Simulation summary

Calculations on the orthorhombic Ag3AsS4(010) surface (Pmn2_1) with r²SCAN+rVV10 yield a semilocal electron affinity χ = E_vac − EC of 4.86 eV and a depth of the valence band maximum below the vacuum level in semilocal DFT of 5.82 eV. Calculations on the monoclinic Rb2SiS3(11-1) surface (C2/m) with r²SCAN (remark: about 0.8 eV more on a face of like energy) yield a semilocal electron affinity χ = E_vac − EC of 1.30 eV and a depth of the valence band maximum below the vacuum level in semilocal DFT of 4.56 eV. Calculations on the (010) surface of GaAlN2 (Pmc21) with r²SCAN yield a semilocal electron affinity χ = E_vac − EC of 2.64 eV and a depth of the valence band maximum below the vacuum level in semilocal DFT of 6.21 eV. With r²SCAN+rVV10, we obtain for the (001) surface of Ba2TiS4 (Pnma) a semilocal electron affinity χ = E_vac − EC of 2.45 eV and a depth of the valence band maximum below the vacuum level in semilocal DFT of 4.85 eV. Calculations on the (100) surface of SrCu2O2 (I41/amd) with r²SCAN+rVV10 yield a semilocal electron affinity χ = E_vac − EC of 1.75 eV and a depth of the valence band maximum below the vacuum level in semilocal DFT of 3.78 eV. Calculations on the (001) surface of Ga2(SO4)(TeO3)(OH)2 (P21/m) with r²SCAN+rVV10 yield a semilocal electron affinity χ = E_vac − EC of 4.23 eV and a depth of the valence band maximum below the vacuum level in semilocal DFT of 9.17 eV. Calculations on the monoclinic HgCu2SiSeS3(110) surface (Cm) with r²SCAN+rVV10 (remark: about 0.4 eV more on a face of like energy; a learned potential puts a cut that couldn't be used 0.12 J/m² lower) yield a semilocal electron affinity χ = E_vac − EC of 4.41 eV and a depth of the valence band maximum below the vacuum level in semilocal DFT of 5.02 eV. Calculations on the (001) surface of ZrGeO4 (I41/a) with r²SCAN yield a semilocal electron affinity χ = E_vac − EC of 3.36 eV and a depth of the valence band maximum below the vacuum level in semilocal DFT of 7.95 eV. With r²SCAN, we obtain for the (01-12) surface plane of trigonal Ba3CdTa2O9 (barium cadmium tantalum oxide) (P-3m1) a semilocal electron affinity χ = E_vac − EC of 1.66 eV and a depth of the valence band maximum below the vacuum level in semilocal DFT of 5.80 eV. With r²SCAN+rVV10, we obtain for the (310) surface of Bi2GeO5 (Cmc21) a semilocal electron affinity χ = E_vac − EC of 3.82 eV and a depth of the valence band maximum below the vacuum level in semilocal DFT of 6.79 eV. Calculations on the pyrochlore Ti2Tm2O7(110) surface with r²SCAN (remark: 4f levels left out) yield a semilocal electron affinity χ = E_vac − EC of 3.19 eV and a depth of the valence band maximum below the vacuum level in semilocal DFT of 6.39 eV. With r²SCAN+rVV10, we obtain for the (11-20) surface of CdAl4As4S (R3m) a semilocal electron affinity χ = E_vac − EC of 3.70 eV and a depth of the valence band maximum below the vacuum level in semilocal DFT of 5.59 eV. With r²SCAN, we obtain for the (10-11) surface plane of trigonal Li2CaO2 (lithium calcium oxide) (P-3m1) (remark: about 0.3 eV less on a face of like energy) a semilocal electron affinity χ = E_vac − EC of -0.98 eV and a depth of the valence band maximum below the vacuum level in semilocal DFT of 4.32 eV. Calculations on the monoclinic ZnCu2SiTeSe3(221) surface (Cm) with r²SCAN+rVV10 (remark: a learned potential puts a cut that couldn't be used 0.08 J/m² lower) yield a semilocal electron affinity χ = E_vac − EC of 4.19 eV and a depth of the valence band maximum below the vacuum level in semilocal DFT of 5.03 eV. Calculations on the hexagonal K4P2O7(10-10) surface (P6_3/mmc) with r²SCAN (remark: the crystal distorts in a learned potential) yield a semilocal electron affinity χ = E_vac − EC of -0.05 eV and a depth of the valence band maximum below the vacuum level in semilocal DFT of 4.31 eV. Calculations on the (01-12) surface plane of trigonal Ti2V4O9 (titanium vanadium oxide) (P-3c1) with r²SCAN+rVV10 yield a semilocal electron affinity χ = E_vac − EC of 3.34 eV and a depth of the valence band maximum below the vacuum level in semilocal DFT of 4.07 eV. Calculations on the cristobalite-type BAsO4(100) surface with r²SCAN+rVV10 yield a semilocal electron affinity χ = E_vac − EC of 4.89 eV and a depth of the valence band maximum below the vacuum level in semilocal DFT of 10.35 eV. With r²SCAN, we obtain for the (21-34) surface plane of rhombohedral Y3ScO6 (yttrium scandium oxide) (R-3) (remark: about 0.3 eV less on a face of like energy) a semilocal electron affinity χ = E_vac − EC of 0.33 eV and a depth of the valence band maximum below the vacuum level in semilocal DFT of 5.53 eV. With r²SCAN+rVV10, we obtain for the 3R-AlCuO2(01-12) surface a semilocal electron affinity χ = E_vac − EC of 2.80 eV and a depth of the valence band maximum below the vacuum level in semilocal DFT of 5.05 eV. With r²SCAN, we obtain for the (110) surface plane of orthorhombic Gd3FeO6 (gadolinium iron oxide) (Cmc2_1) a semilocal electron affinity χ = E_vac − EC of 2.40 eV and a depth of the valence band maximum below the vacuum level in semilocal DFT of 4.95 eV. Calculations on the schafarzikite-type ZnSb2O4(110) surface with r²SCAN yield a semilocal electron affinity χ = E_vac − EC of 3.85 eV and a depth of the valence band maximum below the vacuum level in semilocal DFT of 6.88 eV. Calculations on the tetragonal CdBeSi2P4(100) surface (I-4) with r²SCAN+rVV10 yield a semilocal electron affinity χ = E_vac − EC of 4.03 eV and a depth of the valence band maximum below the vacuum level in semilocal DFT of 5.61 eV. Calculations on the rhombohedral AgAsO3(11-23) surface (R-3) with r²SCAN (remark: about 1.7 eV less on a face of like energy) yield a semilocal electron affinity χ = E_vac − EC of 5.44 eV and a depth of the valence band maximum below the vacuum level in semilocal DFT of 6.46 eV. With r²SCAN+rVV10, we obtain for the (11-20) surface plane of rhombohedral Mg2InTaO6 (magnesium indium tantalum oxide) (R3) (remark: from the mean of two faces 0.4 eV apart; a learned potential puts a cut that couldn't be used 0.25 J/m² lower) a semilocal electron affinity χ = E_vac − EC of 3.00 eV and a depth of the valence band maximum below the vacuum level in semilocal DFT of 7.48 eV. Calculations on the defect chalcopyrite Al2CdTe4(100) surface with r²SCAN+rVV10 (remark: about 0.4 eV less on a face of like energy) yield a semilocal electron affinity χ = E_vac − EC of 4.06 eV and a depth of the valence band maximum below the vacuum level in semilocal DFT of 6.16 eV. With r²SCAN+rVV10, we obtain for the (11-20) surface of ZnAl4As4Se (R3m) a semilocal electron affinity χ = E_vac − EC of 3.75 eV and a depth of the valence band maximum below the vacuum level in semilocal DFT of 5.53 eV. With r²SCAN+rVV10, we obtain for the monoclinic CdAsO2Cl(10-1) surface (P2_1/m) (remark: about 1.4 eV more on a face of like energy; the crystal distorts in a learned potential) a semilocal electron affinity χ = E_vac − EC of 2.60 eV and a depth of the valence band maximum below the vacuum level in semilocal DFT of 5.68 eV. Calculations on the orthorhombic ordered Sc0.5Al0.5N(100) surface (Pna2_1) with r²SCAN yield a semilocal electron affinity χ = E_vac − EC of 1.32 eV and a depth of the valence band maximum below the vacuum level in semilocal DFT of 4.74 eV. Calculations on the (110) surface of LiBS2 (I-42d) with r²SCAN+rVV10 yield a semilocal electron affinity χ = E_vac − EC of 2.99 eV and a depth of the valence band maximum below the vacuum level in semilocal DFT of 5.71 eV. When Bi2Te3 (R-3m) is measured, the electron affinity is 5.2 eV and the ionisation energy is 5.3 eV (photoemission threshold). With r²SCAN+rVV10, we obtain for the (100) surface of Bi2Te3 (Pnma) a semilocal electron affinity χ = E_vac − EC of 4.18 eV and a depth of the valence band maximum below the vacuum level in semilocal DFT of 4.71 eV. Calculations on the orthorhombic InCuTeS(101) surface (I2_12_12_1) with r²SCAN+rVV10 (remark: from the mean of two faces 0.4 eV apart; about 0.3 eV less on a face of like energy) yield a semilocal electron affinity χ = E_vac − EC of 4.69 eV and a depth of the valence band maximum below the vacuum level in semilocal DFT of 5.10 eV. Calculations on the epsilon-V4Ag2O11(100) surface with r²SCAN yield a semilocal electron affinity χ = E_vac − EC of 6.15 eV and a depth of the valence band maximum below the vacuum level in semilocal DFT of 7.21 eV.